Computed values

## Rb2SiF6 in #225, (1 1 0) slab, film thickness 6.1 Å
optB88-vdW results
remark: doubtful: it includes the strain energy of another functional's geometry
surface energy σ: 0.35 J/m²

## WTa in #65, neutral interstitial N (N_i), simulation box of 32 atoms
DFT (PBE) results
average DOS within approximately ±0.4 eV of the Fermi level: 0.620 states/eV per atom

## FeKF3 in #140, neutral interstitial O (O_i), simulation box of 30 atoms
DFT (LDA) results
average DOS within approximately ±0.4 eV of the Fermi level: 0.559 states/eV per atom
spin polarization around the Fermi energy: -98.33 %
total magnetic moment per cell: 26 μB
maximum site-projected spin moment: 3.889 μB

## TiHfSSe3 in #6, two-dimensional (2D) nanosheet, number of layers: 1
PBE+D3(BJ) results
electron work function: 5.33 eV